Relaxed structures from a DFT study of the reaction NH3(g) + CH3* → NH2* + CH4(g) (exchange with a surface group; the molecule's H atom bonds to the surface group's C atom, and the rest of the molecule stays on the surface) at a surface In atom next to N on otherwise clean GaN(10-10)

They can include metastable forms and reference structures, such as a clean host or a free molecule. Learned potentials proposed many of the starting structures, and made any amorphous part.

A slab (CGa47H23InN49), relaxed in r2SCAN+rVV10 with the first 48 atoms held:
121
Lattice="12.7076 0 0 0 10.3482 0 0 0 25" pbc="T T F"
H 0 4.658 6
H 3.177 4.658 6
H 6.354 4.658 6
H 9.531 4.658 6
H 0 9.832 6
H 3.177 9.832 6
H 6.354 9.832 6
H 9.531 9.832 6
H 0 2.281 6.529
H 3.177 2.281 6.529
H 6.354 2.281 6.529
H 9.531 2.281 6.529
H 0 7.455 6.529
H 3.177 7.455 6.529
H 6.354 7.455 6.529
H 9.531 7.455 6.529
Ga 0 0 7.483
Ga 3.177 0 7.483
Ga 6.354 0 7.483
Ga 9.531 0 7.483
N 0 1.949 7.483
N 3.177 1.949 7.483
N 6.354 1.949 7.483
N 9.531 1.949 7.483
Ga 0 5.174 7.483
Ga 3.177 5.174 7.483
Ga 6.354 5.174 7.483
Ga 9.531 5.174 7.483
N 0 7.123 7.483
N 3.177 7.123 7.483
N 6.354 7.123 7.483
N 9.531 7.123 7.483
Ga 1.589 2.587 8.4
Ga 4.765 2.587 8.4
Ga 7.942 2.587 8.4
Ga 11.119 2.587 8.4
N 1.589 4.536 8.4
N 4.765 4.536 8.4
N 7.942 4.536 8.4
N 11.119 4.536 8.4
Ga 1.589 7.761 8.4
Ga 4.765 7.761 8.4
Ga 7.942 7.761 8.4
Ga 11.119 7.761 8.4
N 1.589 9.71 8.4
N 4.765 9.71 8.4
N 7.942 9.71 8.4
N 11.119 9.71 8.4
N 1.599 1.934 10.219
N 4.757 1.929 10.223
N 7.932 1.933 10.22
N 11.127 1.927 10.218
Ga 1.59 5.121 10.246
Ga 4.761 5.132 10.238
Ga 7.942 5.125 10.246
Ga 11.123 5.128 10.249
N 1.588 7.089 10.217
N 4.766 7.096 10.219
N 7.943 7.092 10.219
N 11.118 7.095 10.219
Ga 1.587 10.326 10.235
Ga 4.764 10.32 10.241
Ga 7.945 10.32 10.241
Ga 11.12 10.314 10.243
Ga 0.02 2.583 11.125
Ga 6.327 2.57 11.148
Ga 9.531 2.581 11.094
Ga 0.001 7.754 11.1
Ga 3.172 7.762 11.091
Ga 6.357 7.768 11.091
Ga 9.532 7.763 11.101
N 3.169 9.691 11.148
Ga 3.184 2.572 11.182
N 0.004 4.524 11.171
N 3.19 4.522 11.174
N 6.339 4.519 11.172
N 9.529 4.521 11.169
N 0.004 9.691 11.159
N 6.356 9.696 11.151
N 9.532 9.698 11.166
N 3.115 1.913 12.994
N 6.404 1.904 12.982
N 9.545 1.906 12.986
N 12.698 1.912 12.985
Ga 3.118 5.125 13.039
Ga 6.385 5.143 13.03
N 0.001 7.078 12.992
N 3.171 7.089 12.988
N 6.356 7.092 12.988
N 9.534 7.08 12.993
Ga 3.155 10.336 13.036
Ga 0.023 5.12 13.098
Ga 9.538 5.135 13.092
Ga 6.381 10.322 13.059
Ga 9.535 10.311 13.091
Ga 12.696 10.319 13.056
Ga 7.962 2.727 13.607
Ga 11.124 2.733 13.605
Ga 1.583 7.9 13.627
Ga 4.762 7.937 13.588
Ga 7.948 7.905 13.626
Ga 11.123 7.902 13.627
Ga 1.565 2.665 13.84
N 1.594 4.519 13.933
N 7.938 4.523 13.901
N 11.125 4.521 13.902
N 4.763 4.619 13.921
N 1.58 9.694 13.918
N 4.76 9.726 13.86
N 7.948 9.69 13.904
N 11.126 9.692 13.905
In 4.764 2.461 14.276
H 4.763 5.035 14.853
H 1.524 0.644 15.297
N 1.509 1.641 15.618
H 0.67 1.806 16.164
H 2.312 1.807 16.217
C 4.816 1.985 16.384
H 4.436 0.975 16.539
H 5.852 2.007 16.725
H 4.254 2.705 16.981

A slab (CGa47H23InN49), relaxed in r2SCAN+rVV10 with the first 48 atoms held:
121
Lattice="12.7076 0 0 0 10.3482 0 0 0 25" pbc="T T F"
H 0 4.658 6
H 3.177 4.658 6
H 6.354 4.658 6
H 9.531 4.658 6
H 0 9.832 6
H 3.177 9.832 6
H 6.354 9.832 6
H 9.531 9.832 6
H 0 2.281 6.529
H 3.177 2.281 6.529
H 6.354 2.281 6.529
H 9.531 2.281 6.529
H 0 7.455 6.529
H 3.177 7.455 6.529
H 6.354 7.455 6.529
H 9.531 7.455 6.529
Ga 0 0 7.483
Ga 3.177 0 7.483
Ga 6.354 0 7.483
Ga 9.531 0 7.483
N 0 1.949 7.483
N 3.177 1.949 7.483
N 6.354 1.949 7.483
N 9.531 1.949 7.483
Ga 0 5.174 7.483
Ga 3.177 5.174 7.483
Ga 6.354 5.174 7.483
Ga 9.531 5.174 7.483
N 0 7.123 7.483
N 3.177 7.123 7.483
N 6.354 7.123 7.483
N 9.531 7.123 7.483
Ga 1.589 2.587 8.4
Ga 4.765 2.587 8.4
Ga 7.942 2.587 8.4
Ga 11.119 2.587 8.4
N 1.589 4.536 8.4
N 4.765 4.536 8.4
N 7.942 4.536 8.4
N 11.119 4.536 8.4
Ga 1.589 7.761 8.4
Ga 4.765 7.761 8.4
Ga 7.942 7.761 8.4
Ga 11.119 7.761 8.4
N 1.589 9.71 8.4
N 4.765 9.71 8.4
N 7.942 9.71 8.4
N 11.119 9.71 8.4
N 1.599 1.934 10.219
N 4.757 1.929 10.223
N 7.932 1.933 10.22
N 11.127 1.927 10.218
Ga 1.59 5.121 10.246
Ga 4.761 5.132 10.238
Ga 7.942 5.125 10.246
Ga 11.123 5.128 10.249
N 1.588 7.089 10.217
N 4.766 7.096 10.219
N 7.943 7.092 10.219
N 11.118 7.095 10.219
Ga 1.587 10.326 10.235
Ga 4.763 10.32 10.24
Ga 7.945 10.32 10.241
Ga 11.12 10.314 10.243
Ga 0.02 2.583 11.126
Ga 6.327 2.57 11.148
Ga 9.531 2.581 11.094
Ga 0.001 7.755 11.1
Ga 3.172 7.762 11.091
Ga 6.357 7.768 11.091
Ga 9.532 7.763 11.101
N 3.169 9.692 11.149
Ga 3.184 2.572 11.182
N 0.004 4.524 11.17
N 3.19 4.522 11.174
N 6.339 4.519 11.172
N 9.529 4.521 11.169
N 0.004 9.692 11.159
N 6.356 9.696 11.15
N 9.532 9.698 11.166
N 3.115 1.914 12.995
N 6.404 1.904 12.982
N 9.546 1.906 12.986
N 12.698 1.912 12.985
Ga 3.118 5.125 13.039
Ga 6.385 5.142 13.031
N 0.001 7.079 12.992
N 3.171 7.089 12.988
N 6.356 7.092 12.988
N 9.534 7.08 12.993
Ga 3.155 10.336 13.037
Ga 0.022 5.121 13.097
Ga 9.538 5.135 13.092
Ga 6.381 10.322 13.058
Ga 9.535 10.311 13.091
Ga 12.695 10.32 13.056
Ga 7.962 2.727 13.608
Ga 11.125 2.733 13.605
Ga 1.583 7.901 13.627
Ga 4.762 7.938 13.589
Ga 7.948 7.905 13.626
Ga 11.123 7.902 13.627
Ga 1.565 2.665 13.84
N 1.594 4.519 13.931
N 7.937 4.523 13.901
N 11.124 4.521 13.902
N 4.763 4.618 13.923
N 1.58 9.695 13.918
N 4.76 9.726 13.859
N 7.948 9.69 13.904
N 11.126 9.692 13.905
In 4.765 2.459 14.278
H 4.763 5.035 14.854
H 1.525 0.645 15.297
N 1.51 1.642 15.618
H 0.671 1.808 16.164
H 2.313 1.808 16.217
C 4.823 1.963 16.381
H 4.413 0.963 16.528
H 5.863 1.944 16.709
H 4.293 2.691 16.997

A slab (CGa47H23InN49), relaxed in r2SCAN+rVV10 with the first 48 atoms held:
121
Lattice="12.7076 0 0 0 10.3482 0 0 0 25" pbc="T T F"
H 0 4.658 6
H 3.177 4.658 6
H 6.354 4.658 6
H 9.531 4.658 6
H 0 9.832 6
H 3.177 9.832 6
H 6.354 9.832 6
H 9.531 9.832 6
H 0 2.281 6.529
H 3.177 2.281 6.529
H 6.354 2.281 6.529
H 9.531 2.281 6.529
H 0 7.455 6.529
H 3.177 7.455 6.529
H 6.354 7.455 6.529
H 9.531 7.455 6.529
Ga 0 0 7.483
Ga 3.177 0 7.483
Ga 6.354 0 7.483
Ga 9.531 0 7.483
N 0 1.949 7.483
N 3.177 1.949 7.483
N 6.354 1.949 7.483
N 9.531 1.949 7.483
Ga 0 5.174 7.483
Ga 3.177 5.174 7.483
Ga 6.354 5.174 7.483
Ga 9.531 5.174 7.483
N 0 7.123 7.483
N 3.177 7.123 7.483
N 6.354 7.123 7.483
N 9.531 7.123 7.483
Ga 1.589 2.587 8.4
Ga 4.765 2.587 8.4
Ga 7.942 2.587 8.4
Ga 11.119 2.587 8.4
N 1.589 4.536 8.4
N 4.765 4.536 8.4
N 7.942 4.536 8.4
N 11.119 4.536 8.4
Ga 1.589 7.761 8.4
Ga 4.765 7.761 8.4
Ga 7.942 7.761 8.4
Ga 11.119 7.761 8.4
N 1.589 9.71 8.4
N 4.765 9.71 8.4
N 7.942 9.71 8.4
N 11.119 9.71 8.4
N 1.597 1.933 10.22
N 4.765 1.925 10.219
N 7.934 1.933 10.22
N 11.119 1.924 10.218
Ga 1.59 5.13 10.245
Ga 4.765 5.137 10.235
Ga 7.941 5.13 10.245
Ga 11.119 5.131 10.249
N 1.593 7.094 10.221
N 4.765 7.095 10.217
N 7.938 7.094 10.221
N 11.119 7.096 10.218
Ga 1.588 10.317 10.24
Ga 4.765 10.311 10.241
Ga 7.943 10.317 10.24
Ga 11.119 10.308 10.247
Ga 0.004 2.582 11.1
Ga 9.527 2.582 11.1
Ga 0.002 7.763 11.096
Ga 3.186 7.764 11.113
Ga 6.345 7.764 11.113
Ga 9.528 7.763 11.097
N 3.173 9.693 11.144
N 6.358 9.693 11.144
Ga 3.2 2.571 11.152
Ga 6.331 2.571 11.152
N 0.003 4.521 11.172
N 3.191 4.519 11.172
N 6.34 4.519 11.172
N 9.528 4.521 11.172
N 0.001 9.699 11.167
N 9.529 9.699 11.167
N 3.124 1.902 12.981
N 6.406 1.902 12.981
N 9.548 1.909 12.994
N 12.69 1.909 12.994
Ga 3.143 5.147 13.028
Ga 6.387 5.147 13.028
N 3.183 7.094 12.993
N 6.347 7.094 12.993
N 9.536 7.079 12.987
N 12.703 7.079 12.987
Ga 3.168 10.313 13.048
Ga 6.363 10.313 13.048
Ga -0.001 5.138 13.093
Ga 9.532 5.137 13.093
Ga 0.001 10.311 13.093
Ga 9.53 10.311 13.093
Ga 1.573 2.727 13.612
Ga 7.957 2.727 13.612
Ga 11.119 2.737 13.631
Ga 1.585 7.904 13.605
Ga 7.945 7.904 13.605
Ga 11.119 7.906 13.623
Ga 4.765 7.897 13.763
N 1.596 4.525 13.913
N 7.935 4.525 13.913
N 11.119 4.527 13.911
N 4.765 4.59 13.916
N 1.591 9.687 13.901
N 4.765 9.741 13.864
N 7.94 9.687 13.901
N 11.119 9.693 13.902
In 4.765 2.423 14.293
H 4.766 4.987 14.854
N 4.765 7.455 15.817
H 3.945 6.973 16.173
H 5.591 6.983 16.173
H 4.759 8.409 16.178
C 4.772 1.935 16.39
H 3.88 1.348 16.614
H 5.651 1.325 16.6
H 4.788 2.822 17.023

A slab (Ga47H19InN49), relaxed in r2SCAN+rVV10 with the first 48 atoms held:
116
Lattice="12.7076 0 0 0 10.3482 0 0 0 25" pbc="T T F"
H 0 4.658 6
H 3.177 4.658 6
H 6.354 4.658 6
H 9.531 4.658 6
H 0 9.832 6
H 3.177 9.832 6
H 6.354 9.832 6
H 9.531 9.832 6
H 0 2.281 6.529
H 3.177 2.281 6.529
H 6.354 2.281 6.529
H 9.531 2.281 6.529
H 0 7.455 6.529
H 3.177 7.455 6.529
H 6.354 7.455 6.529
H 9.531 7.455 6.529
Ga 0 0 7.483
Ga 3.177 0 7.483
Ga 6.354 0 7.483
Ga 9.531 0 7.483
N 0 1.949 7.483
N 3.177 1.949 7.483
N 6.354 1.949 7.483
N 9.531 1.949 7.483
Ga 0 5.174 7.483
Ga 3.177 5.174 7.483
Ga 6.354 5.174 7.483
Ga 9.531 5.174 7.483
N 0 7.123 7.483
N 3.177 7.123 7.483
N 6.354 7.123 7.483
N 9.531 7.123 7.483
Ga 1.589 2.587 8.4
Ga 4.765 2.587 8.4
Ga 7.942 2.587 8.4
Ga 11.119 2.587 8.4
N 1.589 4.536 8.4
N 4.765 4.536 8.4
N 7.942 4.536 8.4
N 11.119 4.536 8.4
Ga 1.589 7.761 8.4
Ga 4.765 7.761 8.4
Ga 7.942 7.761 8.4
Ga 11.119 7.761 8.4
N 1.589 9.71 8.4
N 4.765 9.71 8.4
N 7.942 9.71 8.4
N 11.119 9.71 8.4
N 1.6 1.937 10.238
N 4.757 1.927 10.207
N 7.957 1.926 10.194
N 11.104 1.931 10.236
Ga 4.763 5.136 10.234
Ga 7.95 5.125 10.244
N 1.589 7.092 10.223
N 4.756 7.095 10.216
N 7.949 7.089 10.217
N 11.118 7.095 10.221
Ga 1.582 10.32 10.243
Ga 4.766 10.318 10.235
Ga 7.952 10.319 10.235
Ga 1.588 5.124 10.25
Ga 11.113 5.124 10.253
Ga 11.113 10.316 10.251
Ga 6.363 2.581 11.09
Ga 12.699 2.582 11.113
Ga 6.357 7.748 11.083
Ga 3.174 7.768 11.098
Ga 9.531 7.765 11.11
Ga 12.704 7.763 11.104
N 6.357 9.668 11.117
Ga 3.208 2.573 11.16
Ga 9.498 2.574 11.167
N 0.003 4.521 11.173
N 3.194 4.52 11.188
N 6.338 4.53 11.157
N 9.527 4.514 11.174
N -0.001 9.7 11.169
N 3.175 9.701 11.158
N 9.527 9.703 11.178
N 6.456 1.876 12.819
N 3.145 1.907 13.045
N 12.687 1.91 13.01
Ga 3.147 5.144 13.05
Ga 6.416 5.135 13.024
N 3.189 7.098 13.007
N 6.342 7.091 12.986
N 9.529 7.069 12.992
N 12.706 7.078 12.994
Ga 6.402 10.319 12.985
N 9.495 1.919 13.074
Ga 9.504 5.11 13.099
Ga 12.695 5.134 13.095
Ga 3.147 10.317 13.065
Ga 9.524 10.325 13.115
Ga 12.697 10.31 13.097
Ga 1.562 2.732 13.64
Ga 1.58 7.901 13.631
Ga 7.946 7.892 13.628
Ga 11.11 7.895 13.631
Ga 4.776 7.969 13.606
Ga 11.093 2.727 13.656
Ga 7.863 2.656 13.892
N 1.592 4.53 13.912
N 7.927 4.522 13.915
N 11.114 4.523 13.906
N 4.773 4.587 13.949
N 1.583 9.687 13.906
N 7.93 9.679 13.906
N 11.115 9.682 13.906
N 4.784 9.77 13.867
In 4.918 2.438 14.144
H 4.797 5.013 14.875
N 6.682 2.158 15.505
H 6.768 1.179 15.776
H 6.794 2.723 16.341
